Calculations on scission of surface-bound Mo(C6H6)2 into surface-bound Mo(C6H6) and C6H6 on Mo(110) predosed with O to 4.6 atoms/nm² (1.75 nm² cell) with RPBE//rev-vdW-DF2 (remark: the path may rise further; only an estimate, as no saddle converged) yield an ETS − EIS, with the adsorbed reactant as initial state of 0.78 eV.

Calculations on carbon on the oxygen site in tausonite (SrTiO3) (in the growth that favours it most, with chemical potentials relative to the elements of 0 eV for C and -4.55 eV for O) with r²SCAN with HSE06 band edges (remark: an unsure finite-size correction; not checked against measurements) yield a formation energy in the +6 charge state with the Fermi level at the valence band maximum of -11.97 eV and a midgap formation energy of -1.97 eV.

With r²SCAN, we obtain for Cu migration by the vacancy mechanism in PtAl2 (space group Fm-3m) (on Al's site, paired with a vacancy of Al, rich limits set by the pure elements or spontaneous vacancies, ignoring other compounds) (remark: this method missed its lab check; diffusion in real samples may be far faster) an activation energy of diffusion with equilibrium vacancies, Pt-rich of 1.97 eV and an activation energy of diffusion with equilibrium vacancies, Al-rich of 3.42 eV.

Calculations on a titanium–fluorine defect pair (Ti_Zr–F_O) in monoclinic ZrO2 (space group No. 14) (in its lowest form at each charge) with r²SCAN (remark: the supercell may bias an open shell's anisotropy; not checked against measurements) yield a strain derivative of the formation energy in charge state 0 under tensile biaxial strain in the (001) plane of 43 meV/% and a formation energy change per unit tensile strain under [100] uniaxial stress, defect charge 0 of 8 meV/%.